First-principles data

When Mn_Ag in AgRhBa₂N in P4/mmm, No. 123 (1 in 6) is calculated with GAM, the density of states within about 0.4 eV of the Fermi energy is 0.538 states/eV per atom, the spin polarization P close to the Fermi level is -14.13 %, the total spin moment per cell is 4.489 μ_B and the maximum local spin moment is 4.395 μ_B.